Calculations on an O atom (bonded to 1 Ga and 2 Zn; 3.38 Å from the defect) at interstitial H (charge -1; as H on metal; nearest metals Zn at 1.6 Å, Zn at 1.7 Å, Zn at 2.5 Å, Zn at 3.0 Å and Ga at 3.0 Å) in a-GaZnO (Ga:Zn = 1:5) with HSE06 on r2SCAN geometries (remark: such values missed their lab check; a learned potential made the glass; usually not the lowest form at this charge; includes a lasting rearrangement of the glass) yield an electric quadrupole coupling constant C_Q of the O-17 nucleus of 4.33 MHz.

Calculations on the aqueous cleavage of the Si-O bond of Si(CH3)2-O in the ring Si(CH3)2O(SiH2O) (a cluster model of a low-k organosilicate) by acid hydrolysis with H3O⁺ (3 further explicit waters, etchant at 1 mol/L, an alternative to the lowest path found, direct path with no adduct) with DLPNO-CCSD(T)/CBS//B3LYP-D4 plus ωB97M-V/SMD solvation (remark: this method missed its lab check; probably too high, as the hydronium must stay beside the bond) yield a Gibbs free energy barrier at 25 °C (largest rise from the reactants or any preceding minimum) of 58.1 kJ/mol.